First-principles data

formula, space group, case, method, result, experiment
MgC2, P42/mnm, -, diffusion Monte Carlo on cohesion (with LDA's fixed nodes), diffusion Monte Carlo cohesive energy 5.33 eV/atom, -
PrGaAl, P-6m2, (10-11) surface, DFT (r2SCAN), γ_surf 1.12 J/m², -
TiMnSb, P4/nmm, (001) surface, DFT (r2SCAN), γ_surf 0.68 J/m², -
TiCoPd2, P4mm, -, DFT-PBEsol, bulk modulus K 212 GPa, -
Cs3NaRu2O8, P-3m1, -, DFT (r2SCAN), density 4.44 g/cm³; decomposition energy ΔEd (compound minus competing phases) 16 meV/atom; atomization energy per atom 4.21 eV/atom, -
ZrW2O7, P21/c, -, r2SCAN+rVV10, E_form -2.69 eV/atom, -
MnAuSn, F-43m, -, "the learned potential PET-OMATPES, at its own relaxed structure and not DFT's", volume after relaxation with a machine learning potential 21.26 Å3/atom; formation energy from a machine learning potential at its own optimized geometries -0.322 eV/atom; MLIP energy above competing phases (MLIP-relaxed structures) -73 meV/atom, -
Hg2SnS4, P-42m, (001) surface, r2SCAN+rVV10, γ_surf 0.34 J/m², -
Al3MoSi2O10, Pm, -, hybrid DFT (HSE06), computed direct gap Eg^dir 3.50 eV, -
Mn3Al2Si3O12, Ia-3d, -, r2SCAN+U, E_form -2.90 eV/atom, "formation enthalpy -5686.9 kJ/mol (spessartine, 298 K)"
CsTe3I, P4/nmm, -, DFT (r2SCAN), E_form -0.51 eV/atom, -
K8Ag2MoS8, Cc, -, DFT (r2SCAN), bulk modulus K 14 GPa, -